DFT results

isolated neutral Li–Nb atom pair, lowest electronic state found
functional: scalar-relativistic r2SCAN
energy of the highest occupied orbital at an internuclear distance of 1.4 Å: -3.46 eV
energy of the highest occupied orbital at an internuclear distance of 1.5 Å: -3.23 eV
energy of the highest occupied orbital at an internuclear distance of 1.6 Å: -3.38 eV
energy of the highest occupied orbital at an internuclear distance of 1.8 Å: -3.05 eV
energy of the highest occupied orbital at an internuclear distance of 2 Å: -2.84 eV
energy of the highest occupied orbital at an internuclear distance of 2.2 Å: -2.68 eV

isolated neutral He–I atom pair, lowest electronic state found, relative to the separate atoms
functional: scalar-relativistic PBE0
remark: not checked against measurements
pair potential V(r) at r = 0.35 Å: 641.4 eV
pair potential V(r) at r = 0.4 Å: 461.5 eV
pair potential V(r) at r = 0.45 Å: 343.6 eV
pair potential V(r) at r = 0.5 Å: 262.4 eV
pair potential V(r) at r = 0.6 Å: 159.9 eV
pair potential V(r) at r = 0.7 Å: 99.50 eV

Ag_Si in Mo3Si(110) (Si-terminated, top-plane site)
functional: rev-vdW-DF2
perpendicular height of silver measured from the outermost atoms of the clean surface: 0.45 angstrom
distance of Ag from the ideal lattice position: 0.48 angstrom
distance from the silver atom to its nearest molybdenum neighbor: 2.85 angstrom
Bader effective charge of Ag: -0.32 e
Δr_max (host atoms): 0.17 angstrom

amorphous InGaZnO4 (cooled at 270 K/ps), In atom (bonded to 5 O at 2.06 to 2.31 Å), defect-free, quenched sample 7
functional: LAK on r2SCAN geometries
remark: such values missed their lab check, which had only other elements; a learned potential made the glass
¹¹⁵In nuclear quadrupole coupling constant (C_Q): -210 MHz